{"formula": "orthorhombic iridium(III) sulfide", "sg": "Pbcn", "xc": "PBE+D3", "computed E_g (direct) [eV]": 0.88}
{"formula": "CsCl-type thallium(I) iodide", "sg": "Pm-3m", "xc": "r2SCAN0", "computed E_g (direct) [eV]": 3.54, "measured": "TlI (Cmcm): band gap = 2.79 eV"}
{"formula": "wurtzite ZnO", "sg": "P63mc", "case": "on the r2SCAN structure", "xc": "an optimally tuned hybrid with spin-orbit coupling", "computed E_g (direct) [eV]": 3.22, "measured": "band gap = 3.37 eV (300 K)"}
{"formula": "zircon (ZrSiO4)", "xc": "PBEsol", "computed E_g (direct) [eV]": 4.95}